First-principles data

We ran DFT-LDA on CsAg (No. 221) and found that its calculated band gap is 0.00 eV.
When EuMg2Ag (Cmcm) is calculated with GGA-PBEsol, the Poisson's ratio (Hill average) is 0.273, the longitudinal speed of sound in a polycrystal is 3.652 km/s, the transverse speed of sound in a polycrystal is 2.041 km/s and the elastic Debye temperature is 233.0 K.
When HgBe$_3$S$_3$Se (No. 160) (-2% uniaxial strain along [11-20]) is calculated with GGA-PBEsol, the energy relative to the unstrained cell is 2.295 meV/atom and the uniaxial stress, positive in tension is -2.166 GPa.
We ran r2SCAN meta-GGA on Rb$_5$LiO$_6$ (No. 44) and found that its energy of formation is -1.20 eV/atom.